When C₁₄H₁₄Cu₂I₂N₄ (space group P1̄) is calculated with r2SCAN+rVV10, the exfoliation energy without relaxing the layer is 22.8 meV/Å², the layer spacing in the crystal is 6.75 Å and the shortest contact between layers is 2.31 Å.

When Sn₃As₂Se₆(0001) surface (space group P3̄) (top layer Sn, then 3 Se) is calculated with r2SCAN+rVV10, the outer atoms move out from slab middle (Sn) is -0.51 Å.

When a random alloy of Cu₂Cd₀.₃₇₅Zn₀.₆₂₅GeS₄ (space group Pmn2₁) is calculated with r²SCAN, the mean nearest neighbour distances (Cd–S) is 2.53 Å and the mean nearest neighbour distances (Zn–S) is 2.36 Å.

We ran r²SCAN on Ag₂Ga₂Se₃S(110) surface (space group C2) (top layer S, then Ga, from the bulk band edges) and found that its ionization energy is 5.90 eV.

We ran r²SCAN on Na₂ThF₆(011̄1) surface (space group P321) (top layer half a layer of F, then F and F) and found that its surface energy is 0.56 J/m².

We ran r²SCAN on Co₂Pt(001) surface (space group C2/m) (top layer half a layer of Co, then Pt) and found that its tensile surface stress averaged over directions is 2.3 N/m.

When Tl₂Zr₃OF₁₂(011̄2) surface (space group R3̄m) (top layer Tl₂F₂, then 2 F, Zr, F, TlF₂ and F, from the bulk band edges) is calculated with r²SCAN, the ionization energy is 6.85 eV.

We ran HSE06 on MgAl₂O₄(100) surface (space group Cmcm) (top layer MgAl₂O₄, then MgAl₂O₄, from the bulk band edges) and found that its ionization energy is 7.34 eV.